Calculated properties

HSE06-D3(BJ)//r2SCAN+rVV10 run on F/NH-terminated a-Si3N4 (4.3 F/nm², 4.3 NH/nm²), etch step (*N)SiF3 + HF(g) + H2O(g) → *NH + H2O(g) + SiF4(g) (HF breaking the last Si-N back bond, with H2O as the proton's relay; once the site has reacted with 2 HF), four-coordinate Si site, Si-F = 1.57/1.57/1.58 Å and Si-N = 1.68 Å in the initial state, 1.68 Å bond dissociates, 1.16 nm² periodic cell (remark: not checked against measurements; one patch of a glass that a learned potential made; one site of one small amorphous model; the reference surface relaxed to a lower form; the surface is metastable, as it has a lower form) finished: co-adsorption energy of both molecules before reaction (negative if bound) = -1.05 eV
HSE06-D3(BJ)//r2SCAN+rVV10 run on α-quartz SiO2(10-10) with 7.6 vicinal silanols per nm², etch step (*O)3Si(OH) + HF(g) + H2O(g) → (*O)3SiF + H2O(g) + H2O(g) (HF replacing OH, with H2O as the proton's relay), 1.31 nm² cell (remark: not checked against measurements) finished: co-adsorption energy of both molecules before reaction (negative if bound) = -1.34 eV, reaction energy (from the separated reactants to the separated products) = 0.06 eV, reaction energy (from the separated reactants to the adsorbed products, before desorption) = -1.32 eV, desorption energy of both gaseous products = 1.38 eV